DFT results

When BaAuF4 (I4/mcm, #140) is calculated with DFT-r2SCAN, the formation enthalpy is -2.61 eV atom⁻¹.
We ran DFT-r2SCAN on Sr3Ac2N4 (C2/m, #12) and found that its DOS(EF) is 0.18 per eV per atom.
When NaCa2GaCl6 (R3) is calculated with r2SCAN+rVV10, the magnitude of the Ga quadrupole coupling constant is 5.26 MHz and the highest Ga NQR frequency is 2.63 MHz.
We ran DFT-r2SCAN on CrZrSe3 (R-3, #148) and found that its unscreened plasma frequency is 1.61 eV, its Fermi-surface rms average of vF is 2.98 ×10⁵ m/s, its interconnect figure of merit ρλ is 60.8 ×10⁻¹⁶ Ω m², its lowest Drude plasma frequency is 1.53 eV, its largest principal plasma frequency is 1.75 eV and its electrical resistivity times electron mean free path (ρ·λ) for transport along the best axis is 54.3 ×10⁻¹⁶ Ω m².
We ran DFT-r2SCAN on Mg16PtZn12 (Cm, #8) and found that its n(Pt 5d) per atom summed over filled states is 9.5, its Pt 5d-band center vs. EF (occupied states) is -3.53 eV, its n(Zn 3d) per atom summed over filled states is 10 and its Zn 3d-band center vs. EF (occupied states) is -7.69 eV.
We ran DFT-r2SCAN on PrZr2F11 (Ibam, #72) and found that its second-order elastic constant C11 is 194 GPa, its second-order elastic constant C12 is 68.9 GPa, its second-order elastic constant C13 is 50.6 GPa, its second-order elastic constant C22 is 162 GPa, its second-order elastic constant C23 is 68.6 GPa and its second-order elastic constant C33 is 99.5 GPa.
We ran DFT-r2SCAN on La2Y3S4 (C2/m, #12) and found that its DOS(EF) is 0.53 per eV per atom.
We ran DFT-r2SCAN on Y2TiAlN (P4/mmm, #123) and found that its unscreened plasma frequency is 2.10 eV, its Fermi-surface rms average of vF is 3.03 ×10⁵ m/s, its interconnect figure of merit ρλ is 35.8 ×10⁻¹⁶ Ω m², its lowest Drude plasma frequency is 1.85 eV, its largest principal plasma frequency is 2.52 eV and its electrical resistivity times electron mean free path (ρ·λ) for transport along the best axis is 25.3 ×10⁻¹⁶ Ω m².
When InGa2Ge2 (I4/mmm, #139) is calculated with DFT-r2SCAN, the formation enthalpy is 0.14 eV atom⁻¹.
When Cs2RbWF6 (Fm-3m, #225) is calculated with DFT-HSE06, the largest sphere-integrated W moment magnitude is 1.49 Bohr magnetons.
When K4La3NpS8 (R-3m, #166) is calculated with r2SCAN+rVV10, the formation enthalpy is -2.14 eV atom⁻¹.
We ran DFT-r2SCAN on CoIrPt (I4mm) and found that its closest Co–Ir contact distance is 2.57 Å and its closest Co–Pt contact distance is 2.65 Å.